- beta-Si3N4 in P63/m, Ge on N's site, on the N site with 3 Si neighbours at a mean 1.73 Å, net spin 1 μB at charge 0 and 0 μB at charge -1, in a metastable form at charge -1: HISS (remark: one charge is never the lowest (negative U); such barriers missed their lab check, and real ones can be far lower) classical electron-capture energy barrier from the crossing of the configuration-coordinate curves, initial charge 0 0.38 eV, Marcus barrier for conduction-band electron capture by the 0 charge state 0.38 eV
- α-quartz silicon dioxide, missing silicon atom (V_{Si}), N↑ − N↓ equivalent to 0 μB at q = 0 and 1 μB at q = -1, higher-lying local minimum at q = 0: DFT-HSE06 (remark: may be a broken-symmetry spin state; one charge is never the lowest (negative U); one vibration describes it poorly; from an extrapolated curve; such barriers missed their lab check, and real ones can be far lower) ΔE_b for hole capture, q = -1 (classical, from potential energy curves along the configuration coordinate) 0.62 eV
- 4H-silicon carbide, interstitial hydrogen complexed with a phosphorus-for-silicon substitution (H_{i}–P_{Si}), hexagonal Si site, spin moment 1 μB in charge state +1 and 0 μB in charge state 0, metastable in charge state +1: DFT-HSE06 (remark: one charge is never the lowest (negative U); such barriers missed their lab check, and real ones can be far lower) classical electron-capture energy barrier from the crossing of the configuration-coordinate curves, initial charge +1 1.69 eV, Marcus barrier for conduction-band electron capture by the +1 charge state 0.90 eV, ΔE_b for hole capture, q = 0 (classical, from potential energy curves along the configuration coordinate) 0.00 eV, Marcus-theory energy barrier to hole capture, initial charge 0 0.00 eV
- monoclinic hafnium dioxide, oxygen self-interstitial (O_{i}), N↑ − N↓ equivalent to 0 μB at q = 0 and 1 μB at q = -1: DD-r²SCAN (remark: a lower electronic state was found; one charge is never the lowest (negative U); one vibration describes it poorly; from an extrapolated curve; such barriers missed their lab check, and real ones can be far lower) classical electron-capture energy barrier from the crossing of the configuration-coordinate curves, initial charge 0 0.04 eV, Marcus barrier for conduction-band electron capture by the 0 charge state 0.00 eV